Relaxed structures from a DFT study of P on In's site next to Se on P's site in InP (F-43m)

They can include metastable forms, forms that only their symmetry keeps from distorting, and reference structures, such as a clean host or a free molecule. Many lattices were held, and may come from another functional. Learned potentials proposed many of the starting structures, and made any amorphous part.

A supercell with the defect (107 In, 108 P and 1 Se atoms, charge +1), relaxed in r2SCAN:
216
Lattice="0 0 17.7201 0 17.7203 0 -17.7203 0 0" pbc="T T T"
In -2.849 2.877 0.023
In -5.963 11.757 -0.001
In -0.009 11.81 0.009
In -3.103 14.62 0.007
In -8.86 14.762 -0.002
In -14.841 14.871 0.021
In -5.912 17.711 0.009
P -16.299 1.421 1.177
P -10.327 1.482 1.474
P -4.409 1.455 1.474
P -13.287 4.433 1.468
P -7.373 4.425 1.472
P -1.46 4.448 1.459
P -16.239 7.393 1.474
P -10.347 7.374 1.479
P -4.427 7.377 1.473
P -13.296 10.348 1.473
P -7.421 10.3 1.491
P -1.482 10.333 1.481
P -4.523 13.197 1.529
P -16.267 13.315 1.474
P -10.343 13.293 1.473
P -7.388 16.238 1.482
P -13.273 16.261 1.459
Se -1.686 16.043 1.678
In -0.024 2.878 2.848
In -14.841 17.699 2.849
In -11.823 2.944 2.941
In -5.897 2.952 2.945
In -14.777 5.897 2.941
In -8.863 5.894 2.949
In -11.827 8.858 2.95
In -14.77 11.825 2.945
In -8.86 0.002 2.958
In -2.954 5.907 2.953
In -5.92 8.835 2.957
In 0.002 8.86 2.958
In -8.886 11.8 2.957
In -2.976 11.766 2.976
In -5.956 14.744 2.976
In -11.814 14.767 2.953
In -0.01 14.622 3.099
In -3.103 17.714 3.101
P -13.358 1.456 4.358
P -7.376 1.476 4.426
P -1.474 1.453 4.406
P -16.265 4.361 4.357
P -10.349 4.418 4.421
P -4.425 4.426 4.425
P -13.303 7.371 4.421
P -7.394 7.365 4.436
P -1.473 7.377 4.427
P -16.244 10.344 4.425
P -10.356 10.326 4.436
P -13.295 13.295 4.425
P -16.267 16.247 4.406
P -10.343 16.247 4.427
P -4.452 10.301 4.453
P -1.527 13.197 4.523
P -7.42 13.267 4.453
P -4.524 16.191 4.524
In -11.848 0.007 5.87
In -14.777 2.944 5.884
In -8.861 2.953 5.896
In -2.945 2.951 5.895
In -17.713 5.871 5.869
In -11.815 5.906 5.898
In -5.91 5.895 5.91
In -2.956 8.835 5.92
In -14.767 8.86 5.896
In -8.867 8.853 5.906
In -11.826 11.81 5.91
In -5.92 11.8 5.921
In -14.77 14.775 5.895
In -8.886 14.763 5.92
In -0.009 17.711 5.91
In -5.963 0.001 5.963
In -17.718 11.757 5.963
In -2.976 14.744 5.954
P -16.247 1.473 7.373
P -10.347 1.468 7.358
P -4.425 1.477 7.375
P -13.298 4.422 7.359
P -7.384 4.417 7.384
P -1.473 4.425 7.372
P -16.253 7.373 7.357
P -10.342 7.378 7.383
P -4.436 7.365 7.394
P -13.303 10.336 7.384
P -7.396 10.324 7.396
P -1.49 10.3 7.42
P -16.244 13.295 7.376
P -10.356 13.284 7.394
P -4.452 13.267 7.419
P -13.296 16.247 7.372
P -7.421 16.23 7.421
P -1.482 16.239 7.387
In -11.804 2.96 8.836
In -14.761 5.917 8.836
In -14.764 0.006 8.851
In -8.88 0.008 8.88
In -2.958 0.002 8.86
In -17.715 2.956 8.851
In -5.896 2.954 8.86
In -8.855 5.907 8.854
In -2.949 5.894 8.863
In -17.712 8.84 8.88
In -11.813 8.866 8.854
In -5.906 8.853 8.867
In -14.767 11.824 8.861
In -8.867 11.814 8.867
In -2.956 11.8 8.885
In -11.827 14.77 8.862
In -5.92 14.763 8.885
In 0.002 14.762 8.86
P -13.273 1.48 10.313
P -7.357 1.468 10.347
P -1.475 1.481 10.327
P -16.241 4.448 10.313
P -10.327 4.427 10.327
P -4.421 4.418 10.349
P -13.293 7.393 10.327
P -7.383 7.378 10.342
P -1.478 7.373 10.347
P -10.342 10.338 10.342
P -16.253 10.363 10.347
P -13.303 13.299 10.349
P -1.473 13.294 10.343
P -16.239 16.246 10.327
P -10.347 16.241 10.346
P -4.427 16.248 10.343
P -4.436 10.326 10.355
P -7.394 13.284 10.356
In -17.702 0.019 11.79
In -11.811 0.012 11.81
In -5.87 0.007 11.848
In -2.941 2.943 11.824
In -14.73 2.991 11.76
In -8.836 2.96 11.803
In -17.708 5.908 11.812
In -11.793 5.927 11.793
In -5.898 5.906 11.814
In -14.761 8.884 11.803
In -8.855 8.866 11.813
In -2.949 8.857 11.826
In -11.815 11.822 11.814
In -5.91 11.81 11.825
In -17.713 11.851 11.849
In -14.777 14.779 11.823
In -8.863 14.771 11.826
In -2.954 14.767 11.813
P -16.208 1.512 13.227
P -10.313 1.48 13.272
P -7.359 4.422 13.298
P -1.467 4.431 13.289
P -13.27 4.45 13.27
P -16.241 7.407 13.273
P -10.327 7.393 13.292
P -4.421 7.371 13.302
P -7.384 10.336 13.302
P -1.473 10.348 13.296
P -13.298 10.361 13.298
P -10.348 13.299 13.302
P -4.425 13.295 13.295
P -7.373 16.248 13.295
P -13.287 16.252 13.287
P -1.46 16.262 13.272
P -4.357 1.455 13.359
P -16.265 13.364 13.359
In -14.71 0.09 14.711
In -17.631 3.005 14.715
In -11.76 2.991 14.729
In -14.73 5.96 14.729
In -8.852 0.006 14.763
In -5.884 2.944 14.776
In -8.836 5.917 14.76
In -2.941 5.896 14.777
In -17.715 8.869 14.764
In -11.804 8.884 14.76
In -5.896 8.86 14.766
In -14.777 11.836 14.776
In -8.861 11.824 14.767
In -2.945 11.825 14.769
In -11.823 14.779 14.776
In -5.897 14.775 14.768
In -0.023 14.872 14.841
In -2.849 17.697 14.843
P -13.225 1.513 16.207
P -7.373 1.473 16.247
P -10.313 4.448 16.24
P -16.208 4.493 16.208
P -13.273 7.407 16.24
P -1.475 7.393 16.239
P -16.247 10.347 16.247
P -4.425 10.345 16.243
P -7.376 13.294 16.244
P -10.327 16.246 16.239
P -1.176 1.414 16.306
P -4.357 4.361 16.265
P -7.357 7.373 16.252
P -10.347 10.362 16.252
P -1.474 13.314 16.267
P -13.358 13.362 16.264
P -4.409 16.246 16.266
P -16.299 16.543 16.299
P -17.591 0.12 17.599
In -14.711 3.008 17.63
In -11.79 0.018 17.702
In -8.851 2.957 17.714
In -17.702 5.93 17.701
In -11.811 5.91 17.708
In -5.87 5.872 17.713
In -8.88 8.84 17.712
In -14.764 8.869 17.714
In -2.958 8.861 17.718
In -11.848 11.85 17.713
